| formula | space group | case | functional | result |
|---|---|---|---|---|
| NiCoSi | #216 | Al(Ni) defect, 1 in every 8 substituted | PBEsol | N(E) within ~0.4 eV of E_F 1.147 states/eV per atom; spin polarisation near the Fermi level -48.56 %; largest atomic spin magnetic moment 1.049 μB |
| AlNaGe | #129 | Va(Ge)× defect, periodic cell with 24 atoms | PBEsol | N(E) within ~0.4 eV of E_F 0.217 states/eV per atom |
| V₂WNbO₈ | #35 | Nb(V)× defect (site 2 of 2), periodic cell with 24 atoms | PBE | N(E) within ~0.4 eV of E_F 0.382 states/eV per atom; spin polarisation near the Fermi level 20.88 %; net spin magnetisation per cell 4.74 μB; largest atomic spin magnetic moment 1.695 μB |
| hP12-WB₂ | - | C(B) defect (site 2 of 3), with 3.12% carbon | r2SCAN | N(E) within ~0.4 eV of E_F 0.282 states/eV per atom |
| Mg₆P₂SbAs | #12 | - | PBE | N(E) within ~0.4 eV of E_F 0.165 states/eV per atom |
| Si2CGe | P63mc | B substituting for C, 1 in 8 | r2SCAN | N(E) within ~0.4 eV of E_F 0.128 states/eV per atom |
| Ga₂PSb | #156 | - | PBE | N(E) within ~0.4 eV of E_F 0.080 states/eV per atom |
| Nb₃SrO₆ | #160 | Y(Sr) defect, 1 in every 7 substituted | PBEsol | N(E) within ~0.4 eV of E_F 0.438 states/eV per atom |
| rock-salt ZrN | Fm-3m | neutral O interstitial, 32-atom cell | PBEsol | N(E) within ~0.4 eV of E_F 0.320 states/eV per atom |
| Sr2Pd4As2SbP | P4mm | - | PBE | N(E) within ~0.4 eV of E_F 0.427 states/eV per atom |
| Ti₄CN₃ | #166 | - | r2SCAN | N(E) within ~0.4 eV of E_F 0.363 states/eV per atom |
| VHf2NbC4 | Pmmm | - | r2SCAN | N(E) within ~0.4 eV of E_F 0.365 states/eV per atom |
| Al₄Ba | #139 | Va(Ba)× defect, periodic cell with 45 atoms | PBE+D3(BJ) | N(E) within ~0.4 eV of E_F 0.285 states/eV per atom |
| PtRu | #123 | Pd(Pt) defect, 12.5% Pd doping, -1.6% biaxial strain in the (001) plane | PBEsol | N(E) within ~0.4 eV of E_F 1.286 states/eV per atom |
| SnTiS₃Te | #156 | Sb(Te) defect, 1 in every 4 substituted | PBE+D3(BJ) | N(E) within ~0.4 eV of E_F 0.264 states/eV per atom |
| monoclinic BiBaO₃ | #12 | N(O) defect (3-fold site), with 16.7% nitrogen | r2SCAN | N(E) within ~0.4 eV of E_F 0.118 states/eV per atom |
| Ta₅Si₃ | #69 | - | PBE | N(E) within ~0.4 eV of E_F 0.345 states/eV per atom |
| SnTe₂ | #141 | - | r²SCAN+rVV10 | N(E) within ~0.4 eV of E_F 0.535 states/eV per atom |
| MoWTa₂P₄ | #8 | Va(P)× defect (next to 1 Mo, 2 Ta and 3 W), periodic cell with 24 atoms | LAK | N(E) within ~0.4 eV of E_F 0.460 states/eV per atom |
| MoTaSe₄ | #187 | Nb(Ta) defect, 1 in every 4 substituted | LAK | N(E) within ~0.4 eV of E_F 0.337 states/eV per atom |
| Si₆CGe₅ | #8 | - | LDA | N(E) within ~0.4 eV of E_F 0.094 states/eV per atom |
| α-ZrSi | - | Nb(Zr) defect, 12.5% Nb doping, -0.75% biaxial strain in the (010) plane | PBEsol | N(E) within ~0.4 eV of E_F 0.348 states/eV per atom |
| PtNi3Si8 | P4/mmm | - | r2SCAN | N(E) within ~0.4 eV of E_F 0.256 states/eV per atom |
| CuCo | #166 | Al(Co) defect, with 6.25% aluminum | PBEsol | N(E) within ~0.4 eV of E_F 0.954 states/eV per atom; spin polarisation near the Fermi level -61.15 %; net spin magnetisation per cell 22.35 μB; largest atomic spin magnetic moment 1.544 μB |
| Cu3Au-type Cu₃Pd | - | Pt(Pd) defect, 1 in every 8 substituted | PBEsol | N(E) within ~0.4 eV of E_F 0.388 states/eV per atom |
| AlTaCSi | R3m | Sb substituting for Si, 1 in 7 | revTPSS | N(E) within ~0.4 eV of E_F 0.282 states/eV per atom |
| Mn2RuPtP2 | Pmn21 | Co substituting for Mn (3-fold site), 25% Co | r2SCAN | N(E) within ~0.4 eV of E_F 0.344 states/eV per atom; spin polarisation near the Fermi level -16.98 %; net spin magnetisation per cell 10.78 μB; largest atomic spin magnetic moment 3.393 μB |
| MnCo2Ge | Fm-3m | V substituting for Mn, 25% V | PBEsol | N(E) within ~0.4 eV of E_F 0.517 states/eV per atom; spin polarisation near the Fermi level 42.96 %; net spin magnetisation per cell 18 μB; largest atomic spin magnetic moment 3.012 μB |
| TaZrB₂ | #166 | Cl(B) defect, with 12.5% chlorine | r2SCAN | N(E) within ~0.4 eV of E_F 0.284 states/eV per atom |
| CuZrSi₂ | #129 | Hf(Zr) defect, with 12.5% hafnium | BLYP | N(E) within ~0.4 eV of E_F 0.422 states/eV per atom |
| AuBe5-type Cu₅Lu | - | Zn(Cu) defect (6-fold site), 1 in every 20 substituted | PBE | N(E) within ~0.4 eV of E_F 0.478 states/eV per atom |
| Ti₃HfN₄ | #166 | O(N) defect (next to 3 Hf and 3 Ti), 1 in every 16 substituted | PBEsol | N(E) within ~0.4 eV of E_F 0.385 states/eV per atom |